Calculated properties

LDA on r2SCAN geometries gives the three-layer twin on (111) in Ag (metallic silver) (No. 225) (two-interface total) (remark: not checked against measurements) a fault energy per unit area of 29.1 mJ/m².
transition-state theory with Eckart tunneling on PW6B95-D3(BJ)//ωB97X-D3(BJ) gives the gas-phase reaction Al(CH3CH(CH3)O)(CH3)2 + Si(OH)(OSiH3)3 → Al(OSi(OSiH3)3)(CH3CH(CH3)O)(CH3) + CH4 (second reactant: a molecular model of a lone silanol; surface modeled: silica) (remark: not checked against measurements; overstated, as the saddle lies below the reactants) a log10 k_HPL at 100 °C (k in cm³/molecule/s) of -13.2, a log10 k_HPL at 200 °C (k in cm³/molecule/s) of -14.4, a log10 k_HPL at 300 °C (k in cm³/molecule/s) of -15.1 and a log10 k_HPL at 400 °C (k in cm³/molecule/s) of -15.5.
r2SCAN gives an O atom (bonded to 1 In, 1 Ga and 1 Zn; 3.90 Å from the defect) at an O vacancy holding one H (charge +1; as H on metal; the missing O was bonded to 3 In; nearest metals In at 2.0 Å, In at 2.1 Å, In at 2.3 Å, Zn at 3.1 Å and In at 3.1 Å) in glassy InGaZnO₄ (remark: not checked against measurements; a learned potential made the glass; without the cell's charged background, about 0.2 eV higher per unit of positive charge; with the core hole its sign may differ) an initial-state contribution to the O 1s binding energy shift from the average over O atoms in the defect-free film of -0.25 eV and an initial-state O 1s core-level shift (CLS) from the same atom's binding energy in the pristine structure of -0.06 eV.
r2SCAN gives Cd on Zr's site in monoclinic ZrO2 (P21/c) (in its lowest form at each charge) (remark: not checked against measurements) a lowest eigenvalue of the elastic dipole tensor in charge state 0 (positive for lattice expansion) of 2.9 eV, a median of the three elastic dipole tensor eigenvalues for the defect with charge 0 (positive when the crystal tends to expand) of 10.5 eV and an elastic dipole tensor, max. principal value (q = 0, > 0 for expansion) of 13.4 eV.
transition-state theory on optB88-vdW//r2SCAN+rVV10 (no better than guessing on published processes) predicts that the initial uptake of MoCl5 after the inhibitor (dimethylamino)trimethylsilane (100 Pa; a full layer wherever it stays) on bare Cu(111) versus amorphous SiO2 with 4.1 OH per nm² (precursor at 10 Pa) (remark: r2SCAN+rVV10 missed its lab check on sticking probabilities; first steps on ideal surfaces, not a film's selectivity; one patch of a glass that a learned potential made; the slab has a lower form; this approach missed its lab check on selectivity) has a base-10 logarithm of the uptake rate on Cu(111) relative to SiO₂ at 250 °C of 13.7.
transition-state theory on rev-vdW-DF2//r2SCAN+rVV10 predicts that the reaction [C2H3O2]* + Hf(NO3)4 → NO3* + [C2H3O2]Hf(NO3)3 at a full inhibitor layer of acetic acid (bound by AcOH + OH* → C2H3O2* + H2O; 3.4 per nm²) on amorphous SiO₂ with 4.1 OH/nm² (1.45 nm² periodic slab, gas held at 10 Pa) (remark: not checked against measurements; an unconfirmed saddle; one patch of a glass that a learned potential made; the slab has a lower form; with estimated vibrations) has a log10(k/s⁻¹) from the adsorbed state at 250 °C of -5.4.
ωB97M-V//ωB97X-D3(BJ) predicts that the gas-phase dissociation In(MeCp)Me⁻ (rearranged) → In(MeCp)⁻ + CH3 (remark: not checked against measurements) has a dissociation energy at 0 K of 2.27 eV.
r2SCAN-D4//PBE0-D3(BJ) gives the gas-phase reaction cyclo[CHCHCHCHCHCHCHCH] → cyclo[CCHCHCHCHCHCHCH] + H a reaction enthalpy ΔrH at T = 298 K of 365.0 kJ mol⁻¹.
PBE0-D3(BJ) on r2SCAN+rVV10 geometries predicts that one Ar atom in SiO₂ (amorphous, Si:OH = 6:1, model formula Si₃₆O₇₅H₆) (min.-energy site, 1 cell, d(center–nearest atom) = 3.19 Å in pristine glass, min. contact d(Ar···O) = 3.23 Å) (remark: not checked against measurements; the glass is a bond-switching model) has a binding energy of the dissolved species in the host (free gas as zero, negative if bound) of -0.17 eV.
rev-vdW-DF2 gives SiH3SiH2SiH2 adsorbed on Si-terminated C54-TiSi2(111) precovered with 10.3 Cl per nm² (1.36 nm² cell) (remark: this method missed its lab check on clean surfaces; the surface itself rearranges; the layer rearranges into a lower form than its reference; the layer has a lower arrangement that the search missed; may include a further rebuilding of the surface) a formation energy referenced to gas-phase SiH₄ and H₂ of 0.28 eV and a coverage-induced change in adsorption energy from the clean surface (positive if weaker) of 1.07 eV.
ωB97M-V//ωB97X-D3(BJ) gives the gas-phase dissociative ionization e⁻ + Ge(vinyl) → Ge⁺ + C2H3 + 2 e⁻ (remark: not checked against measurements) a thermodynamic threshold (T = 0 K) of 10.67 eV.
r2SCAN predicts that an As_Si center in β-trisilicon tetranitride (total magnetization (μB): 1 for q = -4, 0 for q = -5) (remark: it has rearranged away from the named sites; one charge is never the lowest (negative U); an unsure charge correction; the carrier changes its orbital on the way; such barriers missed their lab check, and real ones can be far lower) has an Eb,n (classical, CC diagram, q = -4 before capture) of 0.22 eV and a Marcus-theory energy barrier to electron capture, initial charge -4 of 0.18 eV.
B2GP-PLYP-D3(BJ)//ωB97X-D3(BJ) predicts that gaseous TiHCl3 (name: trichlorohydridotitanium) (remark: not checked against measurements) has a vertical IP of 11.85 eV, a first adiabatic ionization energy (cation relaxes to a rearranged structure) of 9.19 eV, an electron affinity at the fixed neutral geometry of 1.84 eV, an adiabatic electron affinity EA_ad of 2.37 eV and an anion VDE of 2.78 eV.
rev-vdW-DF2 gives an ordered monolayer of the phosphonic acid C11H25O3P (R-PO(OH)2 → RPO3H* + H*, R = undecyl, H* on a surface anion) on bare (0001) surface of α-Al₂O₃ (molecules packed at 2.56 per nm², 1 to a cell) (remark: this kind of calculation missed its lab check; protons moved, so the layer isn't quite the equation's product; includes a rearrangement of the surface) a d_SAM (top uncoated-surface atom to top adsorbate atom, excl. H) of 10.1 Å.
r2SCAN+rVV10//rev-vdW-DF2 gives surface-bound SiCl₃ on silicon-terminated NiSi₂(111) (remark: the same calculation in rev-vdW-DF2 missed its lab check) an energy of formation from HCl(g), SiH₄(g) and H₂(g) of -3.50 eV.
r2SCAN on HSE06 geometries predicts that C on O's site next to interstitial H in HfZrO4 (Pc) (polar orthorhombic phase, Hf and Zr in alternate (001) planes, charge 0, spin 1/2, on the O site with 2 Hf and 1 Zr at a mean 2.11 Å, about C1 symmetry, nucleus: O with 2 Zr at 2.03 to 2.14 Å and 1 Hf at 2.18 Å, 2.76 Å from the atom with the most spin) (remark: this charge is never the stable one) has a CQ(¹⁷O) of 1.24 MHz and a net unpaired spin inside the atomic Voronoi polyhedron of 0.045 electrons.
r2SCAN gives a V_N center in sinoite (disilicon dinitride oxide) (q = -1) (remark: the vacancy's electrons may be shared out unevenly) a Bader charge on a single Si atom at 1.2 Å from the defect centre of 2.40 e, a Bader charge on a single Si atom at 1.7 Å from the defect centre of 2.05 e, a Bader charge on a single Si atom at 1.8 Å from the defect centre of 1.90 e, a Bader charge on a single O atom at 2.5 Å from the defect centre of -1.64 e, an average Bader charge of 3 N atoms 2.7 Å from the defect center of -2.29 e and a Bader charge on a single O atom at 2.7 Å from the defect centre of -1.65 e.
HSE06 + Boltzmann transport with a constant relaxation time gives Nb2Se (C2/m) (r2SCAN structure, axes b < c < a) (remark: the same calculation in r2SCAN missed its lab check on Hall coefficients for a constant mean free path) an ordinary Hall coefficient R0 in the weak-field limit at 295 K, averaged over directions (negative for electron-like carriers) of -7.79 ×10⁻¹⁰ m³/C.
DD-PBE0 on HSE06 geometries gives P on N's site in wurtzite GaN (P63mc) (charge +1, spin 1/2, about C1 symmetry, nucleus: N with 4 Ga at 1.93 to 1.97 Å, 3.2 Å from the atom with the most spin) (remark: the sign means little, as η is near 1) a ¹⁴N nuclear quadrupole coupling constant of 0.39 MHz.
HSE06 + transition-state theory with r2SCAN prefactors gives V_O in amorphous In-Zn-O (In:Zn = 1:5 at. ratio) (realization no. 6 of the 150-atom cell) (remark: a learned potential made the glass; not checked against measurements) a base-10 logarithm of the defect diffusivity in cm²/s at 100 °C in the +2 charge state of -16.2, a base-10 logarithm of the defect diffusivity in cm²/s at 200 °C in the +2 charge state of -13.2, a base-10 logarithm of the defect diffusivity in cm²/s at 300 °C in the +2 charge state of -11.3 and a base-10 logarithm of the defect diffusivity in cm²/s at 400 °C in the +2 charge state of -10.0.
r2SCAN predicts that PdCu₄ (No. 84) (cell and coordinates from the r²SCAN meta-GGA) has a Fermi velocity averaged over the Fermi surface of 8.21 ×10⁵ m/s.
ωB97X-D3(BJ) predicts that gaseous CClI2 (name: chlorodiiodomethyl radical) has a zero-point energy of 0.153 eV.
HSE06 on r2SCAN+rVV10 geometries gives the polar Pca2₁ phase of HfO₂ with 3.12 cat.% Mg and compensating vacancies on 1.56% of O sites (on a (111) polar-phase template at -3% epitaxial strain, in its own energetically favored orientation, one Hf₃₁MgO₆₃ quasirandom configuration) (remark: not checked against measurements) a film energy relative to the polar orthorhombic phase (Pca2_1) film of 0.0 meV per formula unit.
HSE06 on r2SCAN+rVV10 geometries predicts that ZB Al₀.₇₅Sc₀.₂₅N containing 25% gallium (cation basis) (zero stress, one Al₂₄Sc₁₂Ga₁₂N₄₈ special quasirandom structure (SQS)) (remark: this method missed its lab check) has a computed band gap (counting any defect levels) of 4.19 eV.